We ran vdW-DF2 on Pt₃NiAl₄ (R3) and found that its formation enthalpy is -0.91 eV per atom.
We ran PBEsol+D3 on CuGaO₂ (copper(I) gallium oxide) (R3m) (remark: doubtful: it includes the strain energy of another functional's geometry) and found that its formation enthalpy is -1.07 eV per atom.
We ran DFT (LDA) on Mn3FeNi4 (Cmmm) (remark: doubtful: it includes the strain energy of another functional's geometry) and found that its formation enthalpy is 0.22 eV per atom.
When Mg₂Zn (P6̄2m) is calculated with DFT-PBE, the formation enthalpy is -0.01 eV per atom.
We ran DFT (LDA) on W₃MoS₆Se₂ (Imm2) (remark: doubtful: it includes the strain energy of another functional's geometry) and found that its formation enthalpy is -0.93 eV per atom.
When TaWMo₂Se₈ (P6̄m2) is calculated with PBE+D3(BJ), the formation enthalpy is -0.67 eV per atom.
We ran DFT-PBE on RuCoSi₄ (P4/mmm) and found that its formation enthalpy is -0.36 eV per atom.
When Zr2VCN2 (P3m1) is calculated with r2SCAN+rVV10 (remark: doubtful: it includes the strain energy of another functional's geometry), the formation enthalpy is -1.48 eV per atom.
We ran DFT-PBEsol on Mn₂Ir₃Pt₃B₂ (P4mm) (remark: doubtful: it includes the strain energy of another functional's geometry) and found that its formation enthalpy is -0.01 eV per atom.
When Sc₂O₂S (scandium oxysulphide) (I4/mmm) is calculated with SevenNet-0 (machine-learned potential), the formation enthalpy is -2.94 eV per atom. Experimentally, Sc2O2S (hexagonal, P63/mmc) has a formation enthalpy of -1828 kJ/mol, or -3.789 eV/atom (298 K).
When In3AlO6 (Cm) is calculated with DFT-PBE, the formation enthalpy is -1.80 eV per atom.
We ran DFT-PBEsol on Ba₂SrHf₃O₉ (Cmmm) and found that its formation enthalpy is -3.50 eV per atom.
When Ti₃Sn (Fm3̄m) is calculated with PW91, the formation enthalpy is -0.18 eV per atom.
We ran DFT (r2SCAN) on a sheet of NbWS2Te2 and found that its formation enthalpy is -0.61 eV per atom.
We ran DFT (r2SCAN) on Ta₂NbC₃ (Immm) (remark: doubtful: it includes the strain energy of another functional's geometry) and found that its formation enthalpy is -0.72 eV per atom.
We ran DFT (LDA) on Os₂Ge₃ (P4̄c2) and found that its formation enthalpy is -0.10 eV per atom.
When LiScN2Br2 (P21/c) is calculated with PET-MAD-S 1.6 (machine-learned potential), the formation enthalpy is -1.15 eV per atom.
We ran PBE+U on Cs₄Ni₃ZnF₁₂ (R3̄m) and found that its formation enthalpy is -2.66 eV per atom.
We ran DFT (LDA) on Sr₂PbTiO₆ (P4/mmm) (remark: doubtful: it includes the strain energy of another functional's geometry) and found that its formation enthalpy is -2.70 eV per atom.
We ran SCAN on Hf₃VO₈ (C2/m) (remark: doubtful: it includes the strain energy of another functional's geometry) and found that its formation enthalpy is -3.55 eV per atom.
When SnGeO₄ (C2/m) is calculated with DFT-PBE (remark: doubtful: it includes the strain energy of another functional's geometry), the formation enthalpy is -1.17 eV per atom.
We ran DFT (r2SCAN) on BAlAsSb (Pmm2) (remark: doubtful: it includes the strain energy of another functional's geometry) and found that its formation enthalpy is 0.09 eV per atom.
We ran MACE-MPA-0 (machine-learned potential) on SnO (Pmn21) (remark: doubtful: it includes the strain energy of another functional's geometry) and found that its formation enthalpy is -1.33 eV per atom. In experiments on SnO (P4/nmm), the formation enthalpy is -285.8 kJ/mol, or -1.481 eV/atom (298 K).
We ran r2SCAN+rVV10 on VIn3O6 (R3) (remark: doubtful: it includes the strain energy of another functional's geometry) and found that its formation enthalpy is -2.08 eV per atom.